{"compound": "B on the Si site at the coincidence interface between tetragonal MoSi₂(110) and Ti-terminated TiN(111)", "system": "areal solute density 1/0.71 nm⁻², commensurate 4:9 surface cells, θ = 0.1°, ε(TiN) = 0.9%, 0.6%", "method": "r²SCAN", "remark": "not checked against measurements; an idealized interface, with no sites tried inside the TiN; the conductor would break within itself first", "free-surface segregation energy from a substitutional site in bulk MoSi2 (negative if bound) (solute on the MoSi2 fracture surface) [eV]": -0.37}